First-principles data

At the optB88-vdW//r2SCAN+rVV10 level, the reaction Ru(EtCp)(dmpd) → Ru(dmpd)* + EtCp* (Ru(EtCp)(dmpd) = (2,4-dimethylpentadienyl)(ethylcyclopentadienyl)ruthenium) on bare Cu(111) (0.88 nm² cell) (remark: not checked against measurements) shows a reaction energy to the adsorbed products, relative to the separated reactants of -0.52 eV. At the r2SCAN+rVV10 level, the reaction MoOCl4 → MoOCl3* + Cl* at a full inhibitor layer of 3-hexyne (bound by hexyne → C6H9* + ½ H2; 3.4 per nm²) on bare W(110) slab (in-plane cell area 1.48 nm²) (remark: not checked against measurements; a product has no bond to the surface, and might desorb) shows a reaction energy to the adsorbed products, relative to the separated reactants of -1.57 eV. At the RPBE//rev-vdW-DF2 level, the surface reaction Ta(NH$_{3}$)Br$_{4}$* → TaBr$_{4}$* + NH$_{3}$* on the N termination of ε-phase TaN(10$\bar{1}$1) (remark: this method puts whole depositions too far uphill) shows a reaction energy relative to isolated adsorbed species, without coadsorbate interactions of -0.91 eV. At the RPBE//rev-vdW-DF2 level, the transfer of the cyclopentadienyl ring from adsorbed CpAl(CH$_{3}$CH(CH$_{2}$)CH$_{3}$)2 to the Al/Rh-terminated RhAl(110) surface to leave adsorbed Al(CH$_{3}$CH(CH$_{2}$)CH$_{3}$)2 (remark: this method puts whole depositions too far uphill) shows a reaction energy relative to isolated adsorbed species, without coadsorbate interactions of -0.43 eV.